{"compound": "O-vacancy defect near the interface of an amorphous HfO2 film on amorphous In2O3", "system": "at a depth of 1.3 Å in amorphous In2O3 from interface 1", "method": "HSE06 hybrid DFT", "remark": "one site in one model; shallow levels aren't counted; a nearby site is lower; a lower state of another sort isn't counted; a lower structure may be missing", "stable charge across the gap of amorphous In2O3 [e]": 2}